First-principles data

Q: What does PBEsol give for Ga13C2 (space group R-3m)?
A: The mean atomic volume is 19.3 A^3/atom.

Q: What does MACE-MPA-0 (machine-learned potential) give for Cd2OSe (space group I-42d)?
A: The mean atomic volume is 22.3 A^3/atom.

Task: estimate the LDA result for ordered LiZn0.5Cd0.5As (space group P-4m2).
Answer: mean atomic volume 17.8 A^3/atom

Q: What does HSE06+D3 give for Hf4SnS10 (space group C2/m)?
A: The mean atomic volume is 23.0 A^3/atom.